Within HSE06 ΔSCF on r2SCAN+rVV10 geometries, a surface Hf atom (bonded to 6 O, and to O of the adsorbate; 1.3 Å below the adsorbate-free surface's top heavy atom) beside intact adsorbed EtCOOH on clean (-111)-oriented monoclinic HfO2 surface (θ = 0.76 nm⁻²) (remark: its lab check passed, but had no case like this; its calibration, in a metal, may not carry over; at best metastable, as a reacted form is lower; a bond of the surface opens; less sure for a transition metal in a compound) is found to have a Hf 4f7/2 binding energy (referenced to the vacuum level of the adsorbate-free surface, calibrated to one measured line) of 21.65 eV.